DFT results

Cs₂RbMgCl₅ (Immm)
functional: r²SCAN + spin-orbit coupling
valence spin splitting: 0.00 meV
valence spin splitting coefficient α: 0.00 eV Å
conduction spin splitting: 0.00 meV
conduction spin splitting coefficient α: 0.00 eV Å

TlBiZn₂Cl₈ (R3̄)
functional: r²SCAN + spin-orbit coupling
valence spin splitting: 0.00 meV
valence spin splitting coefficient α: 0.00 eV Å
conduction spin splitting: 0.00 meV
conduction spin splitting coefficient α: 0.00 eV Å

Cu₂CrS₄ (P4̄2m)
functional: r²SCAN + spin-orbit coupling
valence spin splitting: 0.00 meV
conduction spin splitting: 0.00 meV

Ca(NH₃)₂Cl₂ (Imma)
functional: r²SCAN + spin-orbit coupling
valence spin splitting: 0.00 meV
valence spin splitting coefficient α: 0.00 eV Å
conduction spin splitting: 0.00 meV
conduction spin splitting coefficient α: 0.00 eV Å

SrGeTe3 (P21/c)
functional: r²SCAN + spin-orbit coupling
valence spin splitting: 0.00 meV
valence spin splitting coefficient α: 0.00 eV Å
conduction spin splitting: 0.00 meV
conduction spin splitting coefficient α: 0.00 eV Å

Bi5TiNbWO15 (C2)
functional: r²SCAN + spin-orbit coupling
valence spin splitting: 4 meV
conduction spin splitting: 170 meV
conduction spin splitting coefficient α: 0.66 eV Å

BaAu2SiS4 (I222)
functional: r²SCAN + spin-orbit coupling
valence spin splitting: 19 meV
valence spin splitting coefficient α: 0.29 eV Å
conduction spin splitting: 0.00 meV
conduction spin splitting coefficient α: 0.21 eV Å

LaZrO₂N (Pnma)
functional: r²SCAN + spin-orbit coupling
valence spin splitting: 0.00 meV
valence spin splitting coefficient α: 0.00 eV Å
conduction spin splitting: 0.00 meV
conduction spin splitting coefficient α: 0.00 eV Å